[harmonic transition-state theory on optB88-vdW//rev-vdW-DF2] the reaction CH3CH2OH* → CH3CH2O* + H* on Rh(111) precovered with 6.0 Cl per nm², 1.01 nm² cell (remark: the same calculation in rev-vdW-DF2 missed its lab check on clean surfaces' barriers; any barrier to entering the layer is left out): decadic logarithm of the reactive sticking coefficient at 300 °C in the absence of blocking by the layer = -4.1
[harmonic transition-state theory on r2SCAN+rVV10//rev-vdW-DF2] RuO4* → RuO3* + O* on Ru(0001) precovered with 7.9 H/nm², 1.02 nm² surface supercell (remark: the same calculation in rev-vdW-DF2 missed its lab check on clean surfaces' barriers; no saddle, as the path falls straight to the products; may be too fast, as any rise to the separated fragments isn't counted): decadic logarithm of the reactive sticking coefficient at 300 °C in the absence of blocking by the layer = 0.0
[harmonic transition-state theory on optB88-vdW//rev-vdW-DF2] elementary step *N2H4 → 2 *NH2 on Mo(110) in the presence of 1.7 preadsorbed (CH3)3CN species per nm², 1.75 nm² surface supercell (remark: the same calculation in rev-vdW-DF2 missed its lab check on clean surfaces' barriers; any barrier to entering the layer is left out): decadic logarithm of the reactive sticking coefficient at 300 °C in the absence of blocking by the layer = 0.0